Computed values

Pt5AuIn2 in I4/mmm / optB88-vdW / formation enthalpy: -0.33 eV atom⁻¹
PbCdSn2Se4 in Pmmm / PBEsol / formation enthalpy: -0.47 eV atom⁻¹
YZr2B6 in P6/mmm / optB86b-vdW / formation enthalpy: -0.91 eV atom⁻¹
YAgCu in I4mm / HSE06 / formation enthalpy: -0.25 eV atom⁻¹
TaCuGa2 in P4/mmm / PBEsol / formation enthalpy: -0.21 eV atom⁻¹
LaRu2GeP in I4mm / PBEsol / formation enthalpy: -0.93 eV atom⁻¹
Ca2AuNi2 in Immm / AM05 / formation enthalpy: -0.31 eV atom⁻¹
Pt3Se8 in R-3 / r²SCAN-L / formation enthalpy: -0.19 eV atom⁻¹
Co2PtAl3 in P4/mmm / r²SCAN / formation enthalpy: -0.67 eV atom⁻¹
ordered ZnS0.75Te0.25 in I-42m / vdW-DF3-opt1 / formation enthalpy: -0.74 eV atom⁻¹
In4Al3As2Sb5 in R3m / AM05 (remark: doubtful: it includes the strain energy of another functional's geometry) / formation enthalpy: -0.11 eV atom⁻¹
K2GaH5 in P4/mmm / vdW-DF3-opt1 / formation enthalpy: -0.17 eV atom⁻¹
Ni5AsTe2 in I4/mmm / r²SCAN+rVV10 / formation enthalpy: -0.19 eV atom⁻¹
TiVB4 in P6/mmm / rVV10 / formation enthalpy: -0.83 eV atom⁻¹
SrCaLi in P4/nmm / r²SCAN+D3(BJ) / formation enthalpy: 0.04 eV atom⁻¹
Y2Sc2InN5 in Immm / PBEsol / formation enthalpy: -1.47 eV atom⁻¹
LaZnGa3 in I-4m2 / PBEsol / formation enthalpy: -0.55 eV atom⁻¹
RbKCsTiOF5 in Imm2 / optB86b-vdW (remark: doubtful: it includes the strain energy of another functional's geometry) / formation enthalpy: -3.10 eV atom⁻¹
ordered BaSe0.75Te0.25 in I4/mmm / optB88-vdW (remark: doubtful: it includes the strain energy of another functional's geometry) / formation enthalpy: -2.08 eV atom⁻¹
NbTa5C6 in P-3m1 / r²SCAN / formation enthalpy: -0.73 eV atom⁻¹
LaSnSbO6 in P312 / HSE06 / formation enthalpy: -2.20 eV atom⁻¹
CsO4Br in F-43m / SevenNet-l3i5 (machine-learned potential) / formation enthalpy: -0.39 eV atom⁻¹
TaNbMo8 in P-1 / optB88-vdW (remark: doubtful: it includes the strain energy of another functional's geometry) / formation enthalpy: -0.09 eV atom⁻¹
RbKZn2Sb2 in P-3m1 / WC / formation enthalpy: -0.37 eV atom⁻¹